Calculated properties

compound & method & shortest adatom–H bond length at the global-minimum site [Å] & vertical adatom height in the most favourable adsorption site, referenced to the clean surface's outermost atom [Å] & net Bader charge at the lowest-energy adsorption site [e] & absolute value of the Hirshfeld-projected spin moment on the adatom, most stable site [μB] \\
\hline
a single Zn adatom on 4H-SiC(0001), with one H on each top Si atom & r2SCAN+rVV10 & 3.17 & 2.63 & 0.02 & 0.00 \\